Simulation summary

At the r²SCAN with semicore states level, a Zn atom (bonded to 4 O at 1.90 to 2.13 Å) in amorphous InGaZnO4 (cooled at 3 K/ps) (defect-free, quenched sample 5) (remark: such values missed their lab check; a learned potential made the glass) shows a ⁶⁷Zn NMR quadrupolar coupling parameter C_Q of -30.6 MHz.